Within r2SCAN+rVV10, Y2BiO2 (I4/mmm) is found to have a density of 6.97 g/cm³, an energy above competing phases of -67 meV/atom, a cohesive energy of 6.36 eV/atom and a states at Fermi level of 0.12 per eV per atom. NbNiLiO4 (#95) was studied in r2SCAN+U, where its density equals 4.87 g/cm³ and its energy above competing phases equals 45 meV/atom. V2Bi24O41 (#16) was studied in HSE, where its density equals 8.72 g/cm³ and its energy above competing phases equals -4 meV/atom. InRhSc (#189) was studied in r2SCAN+rVV10, where its density equals 7.92 g/cm³, its energy above competing phases equals 70 meV/atom, its cohesive energy equals 4.99 eV/atom and its states at Fermi level equals 0.63 per eV per atom. Within r2SCAN+rVV10, TaScGe (#129) is found to have a density of 8.80 g/cm³, an energy above competing phases of -2 meV/atom, a cohesive energy of 6.19 eV/atom and a states at Fermi level of 0.45 per eV per atom. Hf3ZrO8 (P1) was studied in r²SCAN, where its density equals 9.33 g/cm³, its energy above competing phases equals 20 meV/atom and its cohesive energy equals 7.73 eV/atom. Within r2SCAN+U, Nb4Ti3Ba2O18 (#14) is found to have a density of 5.20 g/cm³ and an energy above competing phases of -2 meV/atom. Within HSE, Co16MgGe7O32 (#8) is found to have a density of 5.70 g/cm³ and an energy above competing phases of 36 meV/atom. Zn2SeS (P-4m2) was studied in r2SCAN+rVV10, where its density equals 4.82 g/cm³, its energy above competing phases equals 10 meV/atom and its cohesive energy equals 3.18 eV/atom. AlPt6Fe5 (#65) was studied in r²SCAN, where its density equals 14.62 g/cm³, its energy above competing phases equals 6 meV/atom, its cohesive energy equals 5.55 eV/atom and its states at Fermi level equals 0.53 per eV per atom. Within r²SCAN, CuBaTeF (#129) is found to have a density of 6.27 g/cm³, an energy above competing phases of -10 meV/atom and a cohesive energy of 4.40 eV/atom. Within r²SCAN, Ta2Bi4O11 (#2) is found to have a density of 9.22 g/cm³, an energy above competing phases of -2 meV/atom and a cohesive energy of 5.41 eV/atom. Experimentally, Ta2Bi4O11 (phase not stated) has a density of 9.306 g/cm³ (from XRD lattice parameters). quadruple perovskite Ru4Cu3LaO12 was studied in r²SCAN, where its density equals 7.37 g/cm³, its energy above competing phases equals 9 meV/atom, its cohesive energy equals 5.12 eV/atom and its states at Fermi level equals 0.36 per eV per atom. SrCa26O54 (#139) was studied in r²SCAN, where its density equals 3.39 g/cm³, its energy above competing phases equals 80 meV/atom and its cohesive energy equals 4.66 eV/atom. rhombohedral Sb2Se3 (#166) was studied in r2SCAN+D4, where its density equals 5.83 g/cm³ and its energy above competing phases equals 19 meV/atom. In the lab, Sb2Se3 (orthorhombic, Pnma) shows a density of 5.89 g/cm³ (single crystal, 293 K). Within r²SCAN, Nb5Ge (#65) is found to have a density of 8.51 g/cm³, an energy above competing phases of 67 meV/atom, a cohesive energy of 6.20 eV/atom and a states at Fermi level of 0.70 per eV per atom. ZrP2O7 (Pnnm) was studied in r²SCAN, where its density equals 2.81 g/cm³, its energy above competing phases equals 20 meV/atom and its cohesive energy equals 6.05 eV/atom. In experiments on ZrP2O7 (cubic, Pa-3), the density is 3.135 g/cm³. Within r²SCAN, ilmenite-type TiNiO3 is found to have a density of 5.13 g/cm³, an energy above competing phases of -7 meV/atom and a cohesive energy of 6.05 eV/atom. Experiment gives it a density of 5.08 g/cm³. La2Ba2O5 (#62) was studied in r2SCAN+rVV10, where its density equals 5.72 g/cm³, its energy above competing phases equals 89 meV/atom and its cohesive energy equals 6.27 eV/atom. Zr36H (#156) (ISPIN = 1) was studied in r²SCAN, where its density equals 6.42 g/cm³, its cohesive energy equals 5.60 eV/atom and its states at Fermi level equals 0.787 per eV per atom. Mo8VSc7Ba16O48 (#139) was studied in r2SCAN+U, where its density equals 6.22 g/cm³ and its energy above competing phases equals 8 meV/atom. antiperovskite PbEu3O was studied in r²SCAN, where its density equals 8.85 g/cm³, its energy above competing phases equals -71 meV/atom, its cohesive energy equals 4.14 eV/atom and its states at Fermi level equals 0.39 per eV per atom. MoBa2N3 (#64) was studied in r²SCAN, where its density equals 5.80 g/cm³, its energy above competing phases equals 32 meV/atom, its cohesive energy equals 5.01 eV/atom and its states at Fermi level equals 0.37 per eV per atom. LuZr5Ge4 (P4/m) was studied in r²SCAN, where its density equals 7.70 g/cm³, its energy above competing phases equals 40 meV/atom, its cohesive energy equals 5.68 eV/atom and its states at Fermi level equals 0.67 per eV per atom. Within HSE, BiLa2O5 (#14) is found to have a density of 7.31 g/cm³ and an energy above competing phases of 106 meV/atom. Sm2BaTe4 (#62) was studied in r²SCAN, where its density equals 6.04 g/cm³ and its energy above competing phases equals -33 meV/atom. Within r²SCAN, Pt24MgCa7O48 (#65) is found to have a density of 10.13 g/cm³, an energy above competing phases of 1 meV/atom and a cohesive energy of 4.84 eV/atom. Within r2SCAN+rVV10, Sm2Te5 (#63) is found to have a density of 7.34 g/cm³, an energy above competing phases of 1 meV/atom and a states at Fermi level of 0.16 per eV per atom. Within r2SCAN+rVV10, Na4Ge2Se5 (#2) is found to have a density of 3.88 g/cm³, an energy above competing phases of -33 meV/atom and a cohesive energy of 3.33 eV/atom. Experimentally, Na4Ge2Se5 (monoclinic) has a density of 3.75 g/cm³ (directly measured density). Within r²SCAN, GeMoO2 (P-1) is found to have a density of 6.54 g/cm³, an energy above competing phases of 193 meV/atom, a cohesive energy of 5.19 eV/atom and a states at Fermi level of 0.17 per eV per atom. Within r2SCAN+rVV10, 24R-SiC is found to have a density of 3.23 g/cm³, an energy above competing phases of -324 meV/atom and a cohesive energy of 6.59 eV/atom. Measurements on SiC (2H wurtzite, P63mc) find a density of 3.2 g/cm³ (single crystal, X-ray density, X-ray diffraction). Measurements on SiC (zincblende, F-43m) find a cohesive energy of 6.37 eV per atom. Within HSE, Ca3PdV12O32 (P-1) is found to have a density of 3.50 g/cm³ and an energy above competing phases of 33 meV/atom.